DFT results

Ag₂BeSiSe₄ in #82 (carriers: holes) was studied in HSE06 without spin-orbit coupling, at 300 K, where its valence-band DOS mass md* (HSE06 without SOC) equals 1.33 m_0.
Within HSE06 without spin-orbit coupling, at 300 K, Be₃TeSe₂ in #36 (carriers: holes) is found to have a valence-band DOS mass md* (HSE06 without SOC) of 0.82 m_0.